Computed values

Within r2SCAN meta-GGA, Rh₄TmB₄ in Ccce is found to have a ΔH_f of -0.65 eV per atom.